Calculated properties

Crystal	Space group	Theory	Remark	Result
TaNi3Pd2	Cmmm	DFT (r2SCAN)	-	elastic modulus c44 108 GPa; elastic modulus c55 128 GPa; elastic modulus c66 100 GPa
C16H13ClN2O3	Cc	r²SCAN+rVV10	-	energy separation ΔE to the next valence band 0.00 eV
BaSrZr2O6	Cmmm	DFT (r2SCAN)	-	mean Bader effective charge QB of Ba 1.57 e; mean Bader effective charge QB of Sr 1.65 e; mean Bader effective charge QB of Zr 2.65 e; mean Bader effective charge QB of O -1.42 e
Bi2ZnS4	C2/m	r²SCAN shifted to the HSE06 gap	-	refractive index in the long-wavelength limit 3.17; electronic dielectric constant 10.0; 589 nm refractive index 3.66; optical birefringence (λ → ∞) 0.299; Δn at 589 nm 0.407; direct absorption edge (α = 1 μm⁻¹) 2.29 eV
Ca3Zr2O7	Cmcm	hybrid DFT (HSE06)	-	calculated bandgap energy 5.04 eV
BaMgGaGe2	I-4m2	DFT (r2SCAN)	-	unscreened intraband plasma energy 3.98 eV; lowest of the three principal unscreened plasma energies 3.02 eV; position of the lowest plasmon resonance 12.12 eV; αs (opaque sample) 49 %; daylight transmission at 10 nm thickness 19 %; hyperbolic bandwidth 0.00 eV
CaLaNi4Si2	P-6m2	DFT (r2SCAN)	-	interband part of Im ε(ω) at a photon energy of 3 eV 9.1; interband part of Im ε(ω) at a photon energy of 5 eV 6.1
ordered In1.5Ga4.5Sn	Immm	DFT (r2SCAN)	-	unscreened intraband plasma energy 6.14 eV; lowest of the three principal unscreened plasma energies 5.00 eV; position of the lowest plasmon resonance 12.88 eV; localized surface plasmon resonance quality factor −ε1/ε2 at 633 nm 1.4; αs (opaque sample) 15 %; daylight transmission at 10 nm thickness 9 %
TlBSe2S	Cc	hybrid DFT (HSE06)	-	calculated minimum vertical gap between the valence and conduction bands 2.37 eV; calculated band gap in the presence of spin-orbit coupling 1.64 eV; calculated SOC-corrected minimum direct gap 2.25 eV
BaV(PO4)2	C2/m	r²SCAN+U	-	B/G 1.49; speed of sound (longitudinal) 5.83 km s⁻¹; sound velocity vT (shear mode) 3.47 km s⁻¹; average elastic wave velocity vm 3.84 km s⁻¹; Debye temperature θD 480 K; minimum phonon thermal conductivity 1.3 W/m-K
CsKThF6	P-31c	DFT (r2SCAN)	-	NN Th–F separation 2.24 Å; NN K–F separation 2.66 Å; NN Cs–F separation 3.04 Å
Fe3B	Cmcm	DFT (r2SCAN)	metallic, and in good metals electrons carry most of the heat	B/G 1.96; speed of sound (longitudinal) 6.93 km s⁻¹; sound velocity vT (shear mode) 3.82 km s⁻¹; average elastic wave velocity vm 4.26 km s⁻¹; Debye temperature θD 590 K; minimum phonon thermal conductivity 1.8 W/m-K
Ba2Mg5Ag3	Ibam	DFT (r2SCAN)	-	electric field gradient Vzz at Ba -1.37 ×10²¹ V/m²; quadrupole asymmetry parameter for barium 0.88; Ba quadrupolar coupling constant CQ (absolute value) 7.84 MHz; highest nuclear quadrupole resonance frequency of barium 4.40 MHz
ScMg2Au3	P-3m1	DFT (r2SCAN)	-	Sc 3d orbital occupancy per atom 2.0; occupied Sc 3d band center relative to the Fermi level -2.52 eV; Au 5d orbital occupancy per atom 9.7; occupied Au 5d band center relative to the Fermi level -5.09 eV
K4PbO4	P-1	DFT (r2SCAN)	-	ΔE_hull 0.0 meV atom⁻¹; cohesive energy per atom 3.36 eV per atom; D_calc 3.79 g/cc; DFT+SOC formation energy -1.387 eV per atom
ZnBe2Se3	Cc	GW (G0W0 from r²SCAN)	-	calculated minimum vertical gap between the valence and conduction bands 4.42 eV; quasiparticle renormalization factor Z at the VBM 0.80; Z_CBM 0.82; calculated band gap in the presence of spin-orbit coupling 4.03 eV; calculated SOC-corrected minimum direct gap 4.42 eV
C10H10F2O6	P-1	r²SCAN+rVV10	-	m* of holes at 18° from the a-axis 4.9 mₑ; hole effective mass at 18° from the b axis 7.8 mₑ; m* of holes at 10° from the normal to (001) 15 mₑ
Ba5Al2Se8	Cmce	r²SCAN+rVV10 shifted to the HSE06 gap	-	direct absorption edge (α = 1 μm⁻¹) 3.46 eV; calculated energy difference ΔE (absorption onset minus band gap) 0.30 eV; direct absorption edge (α = 10 μm⁻¹) 4.13 eV; direct absorption coefficient at 589 nm 0.00 per μm; limiting efficiency of a 0.5-micrometre-thick solar cell based on the direct absorption spectrum 1.7 %
MgCoB4	Pbam	DFT (r2SCAN)	-	shortest B–B distance 1.69 Å; NN Co–B separation 2.08 Å; NN Mg–B separation 2.44 Å
TaReSi	P-62m	DFT (r2SCAN)	-	bulk modulus B0 276 GPa
Ca2MgAl3	R-3m	DFT (r2SCAN)	-	interband part of Im ε(ω) at a photon energy of 0.5 eV 38; interband part of Im ε(ω) at a photon energy of 0.75 eV 39; interband part of Im ε(ω) at a photon energy of 1 eV 29; interband part of Im ε(ω) at a photon energy of 1.25 eV 23; interband part of Im ε(ω) at a photon energy of 1.5 eV 16; interband part of Im ε(ω) at a photon energy of 2 eV 17
V3Mo	Fm-3m	DFT (r2SCAN)	-	real permittivity ε′ at 633 nm 1.8; Im(ε) at 633 nm 27
YMnGe3	P63/mmc	DFT (r2SCAN)	-	real permittivity ε′ at 633 nm 4.8; Im(ε) at 633 nm 25
SrRhIrSn2	P4/nmm	DFT (r2SCAN)	-	Rh 4d orbital occupancy per atom 8.6; occupied Rh 4d band center relative to the Fermi level -2.41 eV; Ir 5d orbital occupancy per atom 8.3; occupied Ir 5d band center relative to the Fermi level -2.50 eV; Sn 5s orbital occupancy per atom 1.4; occupied Sn 5s band center relative to the Fermi level -7.92 eV
Ba3Ag11	Immm	DFT (r2SCAN)	-	interband part of Im ε(ω) at a photon energy of 0.5 eV 51; interband part of Im ε(ω) at a photon energy of 0.75 eV 47; interband part of Im ε(ω) at a photon energy of 1 eV 36; interband part of Im ε(ω) at a photon energy of 1.25 eV 25; interband part of Im ε(ω) at a photon energy of 1.5 eV 19; interband part of Im ε(ω) at a photon energy of 2 eV 11
PaGeO4Cl	C2/m	DFT (r2SCAN)	-	b-axis electron effective mass 44 mₑ; me* (18° from [001]) 49 mₑ
Y12Fe2In3	I4/mmm	DFT (r2SCAN)	-	total magnetic moment per atom 0.00 μB per atom
Ca2HfTaP4	P2/m	DFT (r2SCAN)	-	interband part of Im ε(ω) at a photon energy of 3 eV 6.8; interband part of Im ε(ω) at a photon energy of 5 eV 10
La2Pt4Ga3Si	P-4m2	DFT (r2SCAN)	-	average Bader volume of La 20.9 Å3; average Bader volume of Pt 23.9 Å3; average Bader volume of Ga 13.7 Å3; average Bader volume of Si 13.8 Å3
AuAs2	C2/c	DFT (r2SCAN)	-	real permittivity ε′ at 633 nm 13; Im(ε) at 633 nm 15
ordered Zr0.75Ti0.25	Imm2	DFT (r2SCAN)	-	colour parameter L* 83; a* value 1; CIELAB b* 2; CIELAB chroma C* 2
Fe5Zn3	Cmmm	DFT (r2SCAN)	-	unscreened intraband plasma energy 5.27 eV; lowest of the three principal unscreened plasma energies 4.78 eV; position of the lowest plasmon resonance 15.04 eV; localized surface plasmon resonance quality factor −ε1/ε2 at 633 nm 0.42; αs (opaque sample) 35 %; daylight transmission at 10 nm thickness 25 %